First-principles data

O<sub>7</sub>PaSiV [P2<sub>1</sub>3]
functional: HSE06 hybrid DFT
computed smallest direct band-gap energy E<sub>g</sub>,dir: 4.63 eV